Calculated properties

| compound | symmetry | case | theory | remark | result |
|---|---|---|---|---|---|
| MgZnSe<sub>2</sub> | P-4m2 | point defect Ge<sub>Zn</sub>, alloy with ordered site occupancies | DD-RSH-CAM | - | most positive stable charge 2 e; lowest charge state that is stable 0.00 e |
| MgAl<sub>2</sub>O<sub>4</sub> spinel | - | point defect Si<sub>i</sub> | HSE | a lower state may be missing; the guest may have taken a host atom's site; this method missed its lab check | most positive stable charge 4 e |
| Ga<sub>3</sub>AlP<sub>4</sub> | P-43m | point defect Ge<sub>Ga</sub>, alloy with ordered site occupancies | HSE | this method missed its lab check | most positive stable charge 1 e; lowest charge state that is stable 0.00 e |
| orthorhombic PbZrO<sub>3</sub> | - | point defect Ag<sub>Zr</sub> | r²SCAN with HSE06 band edges | the carriers may be the host's own; a charge may not be stable | most positive stable charge 1 e |
| wurtzite InN | P6<sub>3</sub>mc | point defect Re<sub>In</sub> | r²SCAN with HSE06 band edges | a further charge may be stable; this method missed its lab check | most positive stable charge 4 e; lowest charge state that is stable 0.00 e |
| α-As2Te3 | C2/m | vanadium (V, which isn't a vacancy) on As's site, on the 4i site with 6 Te neighbours at a mean 2.87 Å | DD-RSH-CAM | this method missed its lab check | most positive stable charge 0.00 e; lowest charge state that is stable -1 e |
| rock salt PbSe | Fm-3m | point defect Si<sub>i</sub> | r²SCAN+rVV10 with HSE06 band edges | a further charge may be stable; a lower state may be missing; this method missed its lab check | most positive stable charge 4 e; lowest charge state that is stable 0.00 e |
| zinc blende ZnS | F-43m | point defect Ru<sub>Zn</sub> | HSE | - | most positive stable charge 2 e; lowest charge state that is stable -1 e |
| BiSbTe<sub>3</sub> | P2/m | point defect Ti<sub>Sb</sub>, alloy with ordered site occupancies | DD-RSH-CAM | a charge may not be stable; this method missed its lab check | most positive stable charge 0.00 e; lowest charge state that is stable -1 e |
| tetragonal Al2SbAs | P-4m2 | bismuth dopant on an aluminum site, alloy with ordered site occupancies | HSE | a further charge may be stable; a charge may not be stable | most positive stable charge 2 e |
| LiNbO3-type LiTaO<sub>3</sub> | - | point defect Fe<sub>Li</sub> | DD-RSH-CAM | a further charge may be stable; this method missed its lab check | most positive stable charge 4 e; lowest charge state that is stable -1 e |
| orthorhombic Sb<sub>2</sub>Se<sub>3</sub> | Pnma | point defect B<sub>Se</sub>, 4c Wyckoff site, 5 Sb neighbors, mean distance 3.00 Å | r²SCAN+rVV10 with HSE06 band edges | a lower state may be missing | most positive stable charge 5 e |
| luzonite Ga<sub>3</sub>AlAs<sub>4</sub> | P-43m | point defect F<sub>i</sub>, alloy with ordered site occupancies | DD-RSH-CAM | a lower state may be missing; this method missed its lab check | most positive stable charge 1 e; lowest charge state that is stable -1 e |
| Al7BN8 | Cm | Ce on B's site, an ordered alloy | r²SCAN with HSE06 band edges | not checked against measurements | most positive stable charge 1 e |
| an adatom of Hf on free-standing monolayer 1T-HfS2 | - | - | dielectric-dependent range-separated hybrid r²SCAN | a further charge may be stable | stable charge state, max. 2 e; stable charge state, min. -2 e |
| InAl3P4 | P-43m | Ir on Al's site, an ordered alloy | r²SCAN with HSE06 band edges | - | most positive stable charge 2 e |